gas-phase dissociation Rh(acac)(CO) → Rh(CO) + acac, acac: acetylacetonato by PBE0-D3(BJ)//ωB97X-D3(BJ) (remark: not checked against measurements) -> BDE(0 K) 3.42 eV
low quartz (SiO2), N_i, growth conditions chosen to minimise the dopant's formation energy, N chemical potential -1.03 eV referenced to the element by r2SCAN with HSE06 band edges (remark: a lower state may be missing; not checked against measurements) -> formation energy E_f of the defect with charge +2 for a Fermi level at the top of the valence band 2.15 eV, formation energy E_f of the defect with charge +1 for a Fermi level at the top of the valence band 3.35 eV, formation energy E_f of the defect with charge 0 for a Fermi level at the top of the valence band 5.58 eV, formation energy E_f of the defect with charge -1 for a Fermi level at the top of the valence band 10.31 eV, formation energy E_f of the defect with charge -2 for a Fermi level at the top of the valence band 17.34 eV, midgap formation energy 5.58 eV
GaN (space group #186), slip by 1/3[2-1-10] on (0001), cut between bilayers, i.e. shuffle set by r2SCAN meta-GGA (remark: not checked against measurements) -> unstable stacking fault energy γ_usf with relaxation only normal to the slip plane 2556 mJ/m², fractional slip displacement at the energy maximum, relaxed only along the plane normal 0.5, ideal shear strength (atoms relaxed only normal to the slip plane) 26.26 GPa
interstitial H in amorphous In-Ga-Zn-O with an In:Ga:Zn atomic ratio of 3:2:1, N = 174 atoms, sample 7, E_F − E_CBM = 0, with respect to ½H2 by r2SCAN meta-GGA (remark: a learned potential made the glass; not checked against measurements) -> formation energy at the most stable site in charge state +1 -1.40 eV, E_form at the most stable site (q = -1, hydride only for q = -1) 1.16 eV, formation energy of the charge -1 defect at its most stable site as an OH group with two electrons trapped alongside 0.36 eV
electron-impact cracking of VOCl2 gas to VOCl⁺ + Cl + 2e⁻ by r2SCAN-D4//ωB97X-D3(BJ) (remark: not checked against measurements; an electronic state is unsure) -> 0 K thermochemical limit for the reaction 12.96 eV
non-crystalline InGaZnO4 formed by cooling at 3 kelvin per picosecond, O atom (bonded to 2 In, 1 Ga and 1 Zn at 1.90 to 2.27 Å) (the higher in coupling of 2 such), sample 8, generated by quenching, no defect introduced by HSE06 on r2SCAN geometries (remark: such values missed their lab check; a learned potential made the glass) -> ¹⁷O quadrupole coupling C_Q (eQV_zz/h) -1.52 MHz
the gas-phase reaction Zr(OMe)4(NCMe) → Zr(OMe)4 + MeCN, NCMe: acetonitrile by ωB97M-V//PBE0-D3(BJ) (remark: not checked against measurements) -> bond dissociation enthalpy at 298 K 26.4 kJ mol⁻¹, Gibbs free energy of reaction at 298 K and 1 bar -10 kJ mol⁻¹, Gibbs free energy of reaction at 500 K and 1 bar -38 kJ mol⁻¹, Gibbs free energy of reaction at 700 K and 1 bar -64 kJ mol⁻¹
gaseous Ge(CF3), name: (trifluoromethyl)germanium by ωB97M-V//ωB97X-D3(BJ) -> change in cation energy upon geometry optimization from the neutral structure (cation rearranges) -1.01 eV, E(anion, optimized) − E(anion, neutral geometry) -0.13 eV